optB88-vdW//r2SCAN+rVV10 predicts that tricarbonyl(trimethylenemethane)ruthenium adsorbed on pristine Co(0001) (A = 0.84 nm² per cell) (remark: not checked against measurements; the adsorbed molecule has a nearly broken bond) has a molecular adsorption energy (negative if bound) of -2.54 eV.